First-principles data

crystal; case; method; remark; interlayer shear mode of rigid layers [cm-1]; interlayer breathing mode of rigid layers [cm-1]
1T-CaI2 bilayer in the AA (AbC AbC) configuration; atomic planes listed from the bottom, A/B/C for anions and a/b/c for cations; optB86b-vdW; not checked against measurements; 13.0; 24.8
GaSe-type In2SeTe bilayer in AbbA BaaB stacking with the layers facing each other through their Te planes, each layer Te-In-In-Se from the interface outward; atomic planes listed from the bottom, A/B/C for anions and a/b/c for cations; optB86b-vdW; not checked against measurements; 12.0; 22.2